DFT results

Compound, Space group, Case, Method, Remark, Result
CoSi2, Fm-3m, "randomly placed Ar atoms on Co sites, 2.9 per 100 lattice sites, or 9% of the Co sites", PBEsol, many defects may have changed form on relaxing, d_min(Ar–Ar) 2.56 Å; shortest Ar–Co distance 2.82 Å; shortest Ar–Si distance 2.36 Å; d_min(Co–Co) 3.20 Å; shortest Co–Si distance 2.16 Å; d_min(Si–Si) 2.26 Å
atomic I adsorbed on Ru(0001) precovered with 1.3 cod per nm², -, "1.59 nm² cell, cod: 1,5-cyclooctadiene", optB88-vdW//rev-vdW-DF2, the same calculation in rev-vdW-DF2 missed its lab check on clean surfaces, binding energy to the surface (negative if bound) -3.59 eV
Mo(110)/a-SiO2/Mo(110) stack with 1.8 extra O atoms per nm², -, "Mo atom (bonded to 1 O at 2.36 Å, 8 Mo at 2.52 to 3.05 Å and 1 La at 3.10 Å; bonded to the added La; in the electrode's outer plane) at La on Mo's site (1.6 Å into the amorphous SiO2 from the electrode's outer plane) in a stack", LAK ΔSCF on r2SCAN geometries, "atoms' shifts narrowly missed their lab check; one small model of the interface; the stack has a lower, rebuilt form; includes a wider rearrangement of the stack; atoms move off their sites", "Mo 3d5/2 BE (vs. EF, calibrated to one measured line) 227.60 eV; ΔEB(Mo 3d) relative to the electrode-interior average without the defect -0.52 eV"
Bi at the coincidence interface of Cu(111) with cubic (3C) SiC(111) terminated by Si, -, "A = 0.72 nm² per solute, coincidence lattice of 13:9 surface meshes, azimuthal rotation 13.9°, SiC strained by -1.4% and -1.4%", r2SCAN, "not checked against measurements; an idealized interface, with no sites tried inside the SiC; the conductor would break within itself first", "fracture-surface segregation energy of a solute in Cu, from a bulk substitutional site to the Cu fracture surface, negative if bound -2.77 eV"
Al2O3 on InGa3Zn2O8 (both amorphous), -, O atom (bonded to 1 Ga at 1.84 Å and 2 Zn at 1.89 to 1.92 Å; 2.7 Å from the defect's centre; 1.4 Å into the amorphous InGa3Zn2O8 from the interface) at a Ga vacancy with added H (charge -2; 1.6 Å into the amorphous InGa3Zn2O8 from the interface) in a stack, PBEsol ΔSCF on HSE06 geometries, atoms' shifts narrowly missed their lab check; one small model of the interface; includes a wider rearrangement of the stack; atoms move off their sites, O 1s chemical shift relative to the same atom in the absence of the defect -0.90 eV; initial-state O 1s binding energy shift relative to the same atom in the defect-free structure -0.86 eV; contribution of final-state screening to the oxygen 1s XPS shift compared with the same atom without the defect -0.04 eV
ZrSiO4 in non-crystalline form, -, "reaction Zr-O + NH3 → Zr-NH2 + H-O of one molecule with one Zr-O bond, reaction at one typical 2.24 Å bond, where the attacked Zr has 6 O ligands and the departing O binds 1 Si and 2 Zr at 106° and 129° to that bond", transition-state theory on r2SCAN+rVV10, not checked against measurements; a learned potential made the glass; other bonds change too; the search is unsure in glasses with a metal; the attacked bond doesn't fully break; no tunnelling or back reaction, "decadic logarithm of the rate in s⁻¹, normalised per bond, with the dissolved molecules in equilibrium with 1 bar of gas at 400 °C -14.6; decadic logarithm of the rate in s⁻¹, normalised per bond, with the dissolved molecules in equilibrium with 1 bar of gas at 900 °C -5.9"
HfZrO4, Pc, "W_Hf–La_Zr center, polar orthorhombic phase, Hf and Zr in alternate (001) planes, charge -1, spin 1, about C1 symmetry, nucleus: Zr with 7 O at 2.04 to 2.25 Å, 3.43 Å from the atom with the most spin", r2SCAN on HSE06 geometries, -, spin density integrated over the atom's Voronoi cell 0.007 electrons
the reaction Zr(CH3O)(MeCp)(CH3)* → Zr(MeCp)(CH3)* + CH3O* on Si-terminated ZrSi2(021) (axes c < a < b), -, -, optB88-vdW//rev-vdW-DF2, the same calculation in rev-vdW-DF2 missed its lab check, Ea from the adsorbed reactant 0.76 eV
IrO2(110)-supported Co_5 cluster (bare support), -, "most stable configuration found, no reaction with the surface", RPBE, the same calculation in r2SCAN+rVV10 missed its lab check; rests on an intact structure that is metastable against reacting with the surface; the thin slab distorts, ΔE of fission into supported clusters of size 3 and 2 1.03 eV
first transition state in the aqueous oxidation of the Si-Si bond of SiH(SiH3)(OH)-SiH3 (a cluster model of silicon) by H2O2 with NH3, -, "3 further explicit waters, etchant at 1 mol/L, its parts already together, multistep oxidation; at this point: Si-O forms and H transfer", B3LYP-D4/C-PCM, -, "d(Si–Si) for the bond to the leaving group 2.350 Å; imaginary frequency (absolute value) 774 1/cm; r(Si–O, forming) 2.671 Å; attack angle relative to the bond to the leaving group 77 degrees"
Ta2C, P-3m1, "Bi on Ta's site, rich limits set by the pure elements or spontaneous vacancies, ignoring other compounds", PBEsol on r2SCAN geometries, not checked against measurements, heat of solution of bulk bismuth at the Ta-rich limit 5.02 eV; heat of solution of bulk bismuth at the C-rich limit 4.02 eV
decomposition of adsorbed Mo(CH2CHCHCH2)(CH2CHCCH2) to adsorbed Mo(CH2CHCHCH2) and adsorbed CH2CHCCH2 on Mo(110) with 8.0 preadsorbed O atoms per nm², -, cell cross-section 1.12 nm^2, rev-vdW-DF2, "this method missed its lab check on clean surfaces' barriers; the layer rearranges into a higher form than its reference, and a lower one may exist; DFT didn't follow the whole path", "Ea from the adsorbed reactant 1.25 eV; Ea of the reverse step, with the products adsorbed apart as the reference 1.21 eV"